## asymmetric Σ3 [1-10] tilt boundary joining the (55-1) and (117) planes of two body-centred cubic molybdenum grains
RPBE results
remark: the same calculation in r2SCAN missed its lab check
GBE (grain boundary energy): 1.424 J/m^2

## amorphous In-Ga-Zn-O (In:Ga:Zn = 4:2:3), O atom (bonded to 1 In and 2 Ga at 1.81 to 2.10 Å), defect-free, quenched sample 6
r2SCAN with semicore states results
remark: such values missed their lab check; a learned potential made the glass
¹⁷O NMR quadrupolar coupling parameter C_Q: 5.17 MHz

## an isolated pair of neutral Fe and Xe atoms, lowest electronic state found
scalar-relativistic r2SCAN results
ε_HOMO(R = 0.7 Å): -5.50 eV
ε_HOMO(R = 0.8 Å): -4.94 eV
ε_HOMO(R = 0.9 Å): -5.27 eV
ε_HOMO(R = 1 Å): -6.10 eV
ε_HOMO(R = 1.1 Å): -5.41 eV
ε_HOMO(R = 1.2 Å): -5.12 eV

## gaseous AlMe2(SiMe3), name: dimethyl(trimethylsilyl)aluminium
ωB97X-D3(BJ) results
net Hirshfeld charge on the Al atom: 0.48 e
Hirshfeld charge per methyl ligand: -0.20 e
Hirshfeld charge on the trimethylsilyl ligand: -0.08 e

## gas-phase abstraction Ir(MeCp)(chd) + NH2 → Ir(cyclo[CH2CHCHCHCHCH])(MeCp) + NH3, chd: 1,3-cyclohexadiene
transition-state theory with Eckart tunneling on PW6B95-D3(BJ)//ωB97X-D3(BJ) results
remark: not checked against measurements
log10 rate constant (cm3 molecule-1 s-1, 100 °C, high-P limit): -14.5
log10 rate constant (cm3 molecule-1 s-1, 200 °C, high-P limit): -14.4
log10 rate constant (cm3 molecule-1 s-1, 300 °C, high-P limit): -14.2
log10 rate constant (cm3 molecule-1 s-1, 400 °C, high-P limit): -14.1

## β-trisilicon tetranitride (P6_3/m, #176), phosphorus replacing nitrogen, on the N site with 3 Si neighbours at a mean 1.73 Å, net spin 0 μB at charge +2 and 1 μB at charge +1
HISS results
remark: one charge is never the lowest (negative U); this method missed its lab check
(2+/+) thermodynamic transition level above the valence band edge: 2.10 eV
(2+/+) thermodynamic transition level below the conduction band edge: 4.52 eV

## diamond cubic Si (Fd-3m), Cr on Si's site, charge -1, spin 3/2, about C3v symmetry, nucleus: Si with 4 Si at 2.36 Å, 3.84 Å from the atom with the most spin, mean of 6 alike
r2SCAN on HSE06 geometries results
remark: the isotropic part lacks core polarization
A_iso(²⁹Si): -6.73 MHz
²⁹Si anisotropic HFCC A_aniso (A∥ = A_iso + 2A_aniso): -0.13 MHz

## amorphous InGaZnO4 surface with an OH density of 6.9 nm⁻², reaction O-Mg(C5H5)* + H2O → O-Mg(OH)* + CpH (co-reactant's ligand exchange; following O-H* + MgCp2 → O-Mg(C5H5)* + CpH; the grafted Mg is bonded to one O and one OH of the surface), 1.16 nm² cell
rev-vdW-DF2//r2SCAN+rVV10 results
remark: r2SCAN+rVV10 missed its lab check on barriers; one patch of a glass that a learned potential made
activation energy with respect to the adsorbed reactant: 0.55 eV
transition-state energy relative to the separated reactants: -0.32 eV
reverse barrier height with respect to the products in their adsorbed state: 0.23 eV
max(Ej − Ei) over all states i and later states j of the reaction path, including the desorbed state: 1.03 eV

## coherent interface of W(001) with TiN(001), matched at 1:1 surface cells, rotated by 0°, TiN strained by 5.9% and 5.9%
RPBE results
remark: the same calculation in r2SCAN missed its lab check; an idealized interface; the partner is strained, as a thick film wouldn't be; a lower structure may exist
work of adhesion (W_adh): 4.66 J/m^2

## C2H5 overlayer on Al3Sc(111) with both Al and Sc exposed, 1.16 nm² cell
rev-vdW-DF2 results
remark: not checked against measurements
E_form per adsorbate (mean, 0.9 nm⁻², reference states CH4(g), H2(g)): 0.94 eV
E_form per adsorbate (mean, 1.7 nm⁻², reference states CH4(g), H2(g)): 0.94 eV
E_form per adsorbate (mean, 3.4 nm⁻², reference states CH4(g), H2(g)): 0.96 eV
E_form per adsorbate (mean, 5.2 nm⁻², reference states CH4(g), H2(g)): 1.11 eV
E_form per adsorbate (mean, 6.0 nm⁻², reference states CH4(g), H2(g)): 1.21 eV
E_form per adsorbate (mean, 6.9 nm⁻², reference states CH4(g), H2(g)): 1.30 eV

## wurtzite ZnO with 8.33% Be on the cation sublattice, (0001) film at -1% biaxial strain, one quasi-random Zn44Be4O48 cell
PBEsol results
remark: not checked against measurements
open-circuit LA velocity along c, vL^D: 6.73 km/s

## cubic gold (Fm-3m, #225), manganese replacing gold at the 60-degree (1/2)⟨110⟩ dislocation, Burgers vector 1/2⟨110⟩, line along ⟨110⟩, glide plane (111), one defect per 8.7 Å of line
PBEsol results
nearest-neighbor distance of Mn in the bulk: 2.85 Å
Lowdin charge of Mn, bulk: 0.52 e
Hirshfeld-projected atomic moment of manganese at a bulk site, away from the dislocation: 3.98 μB

## carbon-doped oxide (SiCOH) with one CH3 for every three Si (amorphous Si30C10O55H30 model), reaction Si-CH3 + H2 → Si-H + CH4 of one molecule with one Si-CH3 bond, at one 1.83 Å bond picked for a low product, with the attacked Si bonded to 3 O and 1 C, and the leaving C to 3 H and 1 Si at angles of 110°, 111° and 112° to the bond
r2SCAN on r2SCAN+rVV10 geometries results
remark: barely checked against measurements; the glass is a bond-switching model; other bonds change too; probably about 0.2 eV too low, to judge by coupled cluster on molecules
saddle-point energy (isolated molecule + pristine glass taken as zero): 2.83 eV
barrier to reaction from the molecule's energetically most favourable state beside the bond: 2.52 eV

## amorphous In-Ga-Zn-O (In:Ga:Zn = 1:1:2), O atom (neighbours Zn at 1.91 Å (which has 4 O), In at 2.05 Å (5 O), In at 2.26 Å (6 O)), defect-free, quenched sample 1, 1 eV broadening, energy scale calibrated to ZnO's measured peak
r2SCAN with a full core hole results
remark: not checked against measurements; a learned potential made the glass
O K-edge absorption cross section at the 1st of 4 peaks: 0.78 Mb
cross section at the 2nd of 4 maxima in the O K-edge NEXAFS: 0.80 Mb
peak absorption cross section σ_peak at the oxygen K edge (3rd peak out of 4): 0.61 Mb
O K-edge XAS peak cross-section (peak 4 of 4): 0.43 Mb

## a free-standing (001) film of 6 cation layers cut from polar orthorhombic (Pca21) HfO2, polar axis c, 1×2 cell, with 1 × (F⁻ added on the positive face and O replaced by F on the negative face) per 52 Å² cell
r2SCAN+rVV10 results
remark: not checked against measurements; the k-mesh can miss a band edge
χ (bulk CBM, P⁺ surface): 3.29 eV
bulk-referenced electron affinity (negative polarization face): 3.54 eV

## m-Hf0.5Zr0.5O2 (110) slab in vacuum (P21/c, 8 cation layers), Hf and Zr in alternate planes, with 4 H2O taken up on each face per 38 Å² cell
r2SCAN+rVV10 results
remark: not checked against measurements; some molecules are loosely bound and turn easily; sensitive to the arrangement of H
percent change in the distance between cation planes 1 and 2 with respect to the bulk (counting from the side with the higher vacuum level): 2.4 %
percent change in the distance between cation planes 2 and 3 with respect to the bulk (counting from the side with the higher vacuum level): -1.5 %
percent change in the distance between cation planes 3 and 4 with respect to the bulk (counting from the side with the higher vacuum level): 1.5 %
percent change in the distance between cation planes 4 and 5 with respect to the bulk (counting from the side with the higher vacuum level): -0.8 %
percent change in the distance between cation planes 5 and 6 with respect to the bulk (counting from the side with the higher vacuum level): 1.5 %
percent change in the distance between cation planes 6 and 7 with respect to the bulk (counting from the side with the higher vacuum level): -1.4 %